Crystal & System & Method & Remark & Energy of the transition state less that on the clean surface, both relative to the gas [eV] \\
\hline
reaction Ru(EtCp)2* → Ru(cyclo[C(CHCH3)CHCHCHCH])(EtCp)* + H* on Ru(0001) precovered with 5.0 H per nm² & 1.59 nm² cell & RPBE//rev-vdW-DF2 & the search may have missed a lower arrangement of the layer & 0.14 \\
elementary step MoO₂I₂* + Al* ⟶ MoO₂I* + AlI* on Al-precovered Mo(321) at 5.4 Al per nm² & 1.11 nm² cell & r²SCAN+rVV10//rev-vdW-DF2 & the same calculation in rev-vdW-DF2 missed its lab check on clean surfaces' barriers & 1.90 \\